polar orthorhombic ZrO$_2$ containing Sn on 3.12% of cation sites and uncompensated V_O on 3.12% of O sites, zero pressure, one Zr$_{31}$SnO$_{62}$ SQS / DFT-LDA (remark: not checked against measurements) / a-axis length 5.222 angstrom / cell length b 5.010 angstrom / c lattice parameter 5.037 angstrom